Task: estimate the HSE12 result for the (110) surface of MnPd3Al4 (P4/mmm) (4.2 Å film).
Answer: DOS within ~0.2 eV of EF 0.245 states/eV per atom, spin polarisation near the Fermi level -16.93 % and largest single-site spin moment (m_max) 4.120 μ_B

Task: estimate the PBEsol result for a slab cut parallel to the (110) plane of ordered Sr0.5Ca0.5Ag (ca. 11 Å thick, outermost calcium exchanged for yttrium) (remark: doubtful).
Answer: DOS within ~0.2 eV of EF 0.827 states/eV per atom

Task: estimate the r2SCAN result for the (110) surface of L10 FeNi (P4/mmm) (8.7 Å film).
Answer: DOS within ~0.2 eV of EF 0.750 states/eV per atom, spin polarisation near the Fermi level -61.19 % and largest single-site spin moment (m_max) 3.141 μ_B

Q: What does PBEsol+SOC give for tetragonal CoUP2 (P4/nmm, #129)?
A: The DOS within ~0.2 eV of EF is 1.663 states/eV per atom, the largest single-site spin moment (m_max) is 0.958 μ_B and the largest orbital moment magnitude on any atom is 1.137 μ_B.

Q: What does TASK give for a tetragonal AlAg4(110) slab (I4/m, #87) (9.0 Å slab) (remark: doubtful)?
A: The DOS within ~0.2 eV of EF is 0.275 states/eV per atom.

Q: What does r²SCAN+rVV10+SOC give for the (001) surface of AuCu2 (I41/amd) (11.5 Å film)?
A: The DOS within ~0.2 eV of EF is 0.245 states/eV per atom.

Q: What does SG4 give for a (100) film of YZnSn2 (about 9 Å thick, with Ge for the outermost Sn)?
A: The DOS within ~0.2 eV of EF is 0.469 states/eV per atom.

Task: estimate the AM05 result for a slab cut parallel to the (11-20) plane of ordered Ba0.5Sr0.5CuSi (thickness: approx. 8 Å).
Answer: DOS within ~0.2 eV of EF 0.830 states/eV per atom

Task: estimate the r2SCAN result for a slab cut parallel to the (110) plane of ZnCoIr2 (thickness: approx. 8 Å).
Answer: DOS within ~0.2 eV of EF 0.825 states/eV per atom, spin polarisation near the Fermi level -19.72 % and largest single-site spin moment (m_max) 2.001 μ_B

Q: What does BEEF-vdW give for monoclinic Ni6Sc2Si (C2/m, #12)?
A: The DOS within ~0.2 eV of EF is 0.569 states/eV per atom.

Task: estimate the r2SCAN result for a (010) film of VNi2Ge (about 8 Å thick (on the ordered crystal's own axes), with Pd for the outermost Ni).
Answer: DOS within ~0.2 eV of EF 0.691 states/eV per atom

Task: estimate the WC result for orthorhombic ordered Hg0.5Zn0.5Se0.5Te0.5 (Pmn21, #31).
Answer: DOS within ~0.2 eV of EF 0.021 states/eV per atom

Task: estimate the rev-vdW-DF2 result for a freestanding sheet of trigonal Ti2ZrTe6 (P-31m, #162) (layer count 1).
Answer: DOS within ~0.2 eV of EF 0.500 states/eV per atom

Q: What does LDA give for the (110) surface of NbRh (P21/m) (9.5 Å film)?
A: The DOS within ~0.2 eV of EF is 0.971 states/eV per atom.

Task: estimate the HSE06 result for the (001) surface of Sc2Ti2Sn2N (I4/mmm) (7.4 Å film).
Answer: DOS within ~0.2 eV of EF 0.381 states/eV per atom

Task: estimate the r2SCAN result for a slab cut parallel to the (100) plane of Cu4Mg2Ca (~13 Å thick, indexed on the ordered crystal's axes, outermost Cu replaced by Co).
Answer: DOS within ~0.2 eV of EF 0.541 states/eV per atom, spin polarisation near the Fermi level -28.23 % and largest single-site spin moment (m_max) 1.937 μ_B

Task: estimate the PBEsol result for a monoclinic Rh7V3(110) slab (C2/m, #12) (14.5 Å slab).
Answer: DOS within ~0.2 eV of EF 0.977 states/eV per atom

Task: estimate the PBEsol result for the (001) surface of CaAuAl2 (Cmcm) (10.5 Å film).
Answer: DOS within ~0.2 eV of EF 0.571 states/eV per atom

Q: What does r²SCAN+SOC give for a tetragonal Ag2PdY3(110) slab (P4/mmm, #123) (5.0 Å slab)?
A: The DOS within ~0.2 eV of EF is 0.900 states/eV per atom.

Task: estimate the LDA result for a tetragonal SnLaMg2Ge(100) slab (I4mm, #107) (11.0 Å slab) (remark: doubtful).
Answer: DOS within ~0.2 eV of EF 0.526 states/eV per atom

Q: What does r2SCAN give for a (100) film of SrMnSi (about 10 Å thick (on the ordered crystal's own axes))?
A: The DOS within ~0.2 eV of EF is 0.509 states/eV per atom, the spin polarisation near the Fermi level is -9.94 % and the largest single-site spin moment (m_max) is 2.975 μ_B.

Q: What does HSE12 give for the (010) surface of Zr3Ru2Si4 (C2/m) (4.0 Å film)?
A: The DOS within ~0.2 eV of EF is 0.400 states/eV per atom.

Task: estimate the PBEsol result for the (11-20) surface of YZrPSe (R3m) (7.5 Å film).
Answer: DOS within ~0.2 eV of EF 0.532 states/eV per atom

Task: estimate the HISS result for a tetragonal Al4CuRh5(110) slab (P4/mmm, #123) (8.4 Å slab).
Answer: DOS within ~0.2 eV of EF 0.265 states/eV per atom

Q: What does r²SCAN+SOC give for a tetragonal PtHfSr(100) slab (P4/nmm, #129) (9.3 Å slab)?
A: The DOS within ~0.2 eV of EF is 1.192 states/eV per atom.

Task: estimate the r2SCAN result for cubic Ga3Mg (Pm-3m, #221).
Answer: DOS within ~0.2 eV of EF 0.324 states/eV per atom and avg. Fermi velocity vF 13.27 10⁵ m/s

Q: What does PBEsol give for the (100) surface of Ca2MgNi2 (Immm) (12.4 Å film)?
A: The DOS within ~0.2 eV of EF is 0.507 states/eV per atom.

Task: estimate the PBEsol result for a slab cut parallel to the (11-20) plane of AlCu2Ba (roughly 13 angstroms thick, using the ordered phase's crystallographic axes) (remark: doubtful).
Answer: DOS within ~0.2 eV of EF 0.765 states/eV per atom

Q: What does LDA give for the (11-20) surface of Ba2PtNi (R3m) (8.6 Å film)?
A: The DOS within ~0.2 eV of EF is 0.855 states/eV per atom.

Q: What does vdW-DF3-opt2 give for a slab cut parallel to the (110) plane of GaHfSc2 (~9 Å thick, indexed on the ordered crystal's axes, outermost Ga replaced by Pb)?
A: The DOS within ~0.2 eV of EF is 1.091 states/eV per atom.

Task: estimate the r²SCAN+D3(BJ)-ATM result for a tetragonal ZnZrSc4(110) slab (P4/mmm, #123) (4.5 Å slab).
Answer: DOS within ~0.2 eV of EF 1.328 states/eV per atom

Task: estimate the PBEsol+SOC result for tetragonal Ni2NdSb2 (P4/nmm, #129).
Answer: DOS within ~0.2 eV of EF 1.648 states/eV per atom, largest single-site spin moment (m_max) 3.057 μ_B and largest orbital moment magnitude on any atom 2.856 μ_B